First-principles data

formula  symmetry  system  theory  E_vac − E_F [eV]
NbW4(110)  C2/m, no. 12  d_slab = 12.7 Å  r2SCAN+SOC  4.49
SrAu2AgZn2  P-3m1  (11-20) surface, 8.9 Å film  DFT (LDA)  3.53
CaPt4Ge2(001)  P4_2/mnm, no. 136  d_slab = 5.9 Å  DFT-PBEsol  4.48
Nb3Au(110)  P4/mmm, no. 123  d_slab = 11.9 Å  optB88-vdW  4.15